Simulation summary

r2SCAN gives orthorhombic Ir3Sn7O20 in Cmmm a volume of 12 Å³ per atom.
the bands' velocities (r2SCAN, with PBEsol's spin-orbit correction) gives hexagonal Bi4Hf3CsAs in P6/mmm (spin-orbit: if heavy) a plasma energy in r2SCAN, with any correction for spin-orbit coupling of 3.35 eV.